DFT results

evGW0@r²SCAN run on Cl3 In1 K1 in R3, -0.5% (0001) biaxial strain finished: theoretical lowest direct bandgap = 4.933 eV